DFT results

* NaBC4O8 [I-42m]: r2SCAN density 2.12 g/cm³, energy above competing phases 86 meV/atom, cohesive energy 5.83 eV/atom
* Zr2Re6Pt [Immm]: r2SCAN density 16.99 g/cm³, energy above competing phases 373 meV/atom, cohesive energy 6.99 eV/atom, states at Fermi level 0.48 per eV per atom
* rhombohedral zinc(II) nitrate [R3, no. 146]: r2SCAN+rVV10 energy of formation -0.63 eV/atom; vs lab value: Zn(NO3)2 (Pa-3): formation enthalpy = -483.7 kJ/mol (298 K)
* tetragonal Ti₂CSb₂ [I4/mmm, no. 139]: r2SCAN+rVV10 volume 21.8 Å³/atom